At the r2SCAN+rVV10 level, Sn₂AsSe in I4₁/amd shows a closest Sn–As contact distance of 2.85 Å and a closest Sn–Se contact distance of 2.90 Å.
At the r2SCAN level, Hf3Al3C in Fd-3m shows a closest Hf–C contact distance of 2.28 Å and a first-neighbor distance r(Al–Al) of 2.67 Å.
At the r2SCAN+rVV10 level, NaTl3Np2S6 in C2/m shows a closest Np–S contact distance of 2.54 Å, a closest Na–S contact distance of 2.86 Å and a closest Tl–S contact distance of 3.15 Å.
At the r2SCAN+rVV10 level, Sc₃In₂Se₆ in C2/m shows a closest Sc–Se contact distance of 2.68 Å and a closest In–Se contact distance of 3.00 Å.